Simulation summary

## monoclinic bismuth orthoarsenate (BiAsO₄) (space group P2₁/c)
the study of doping limits (r2SCAN, against HSE06's band edges) results
p-type doping limit above the VBM: 1.56 eV

## monoclinic Ge₃Se₂Te (space group Cm)
the study of doping limits (r2SCAN+rVV10, against HSE06's band edges) results
p-type doping limit above the VBM: -0.61 eV
n-type Fermi-level pinning position below the conduction band edge: 0.53 eV
min(n-type doping limit below CBM, p-type doping limit above VBM): -0.61 eV